DFT results

InHBrI [P3m1] by rev-vdW-DF2 → heat of formation -0.26 eV/atom
Ca4In3Mg [R-3m] by PET-OMat-S (machine-learned potential) → heat of formation -0.40 eV/atom
Cs4O4Pt [C2/m] by r2SCAN → heat of formation -1.21 eV/atom
Ba4Cu4SSe4Te [P-1] by PBEsol → heat of formation -1.12 eV/atom
CuSeTeV6 [P-6] by rMS-RPBEl (remark: doubtful: it includes the strain energy of another functional's geometry) → heat of formation -0.03 eV/atom
Hg2Zn2Se3Te [C2] by PET-OMAD-S (machine-learned potential) → heat of formation -0.38 eV/atom
AlGaIn5P7 [R3m] by r2SCAN → heat of formation -0.42 eV/atom
CGe3Si2 [Cm] by PET-OMAD-S (machine-learned potential) → heat of formation 0.23 eV/atom
Ge2MgO5 [P-1] by r2SCAN → heat of formation -2.16 eV/atom
LaY4Cd5 [P4/mmm] by HSE06 (remark: doubtful: it includes the strain energy of another functional's geometry) → heat of formation -0.40 eV/atom
Ba3O3S4Ti2 [P63] by r2SCAN → heat of formation -2.62 eV/atom
Al3La2Zn5 [P-4m2] by r²SCAN+SOC → heat of formation -0.42 eV/atom